Simulation summary

CN4Si2 (Aea2), molybdenum interstitial
functional: r2SCAN with HSE06 band edges
remark: a lower state may be missing
highest thermodynamically stable charge state: 3 e

orthorhombic Sb2Se3, substitutional vanadium on the antimony site, Wyckoff position 4c, coordinated by 5 Se at an average distance of 2.84 Å
functional: HSE06
remark: this method missed its lab check
highest thermodynamically stable charge state: 1 e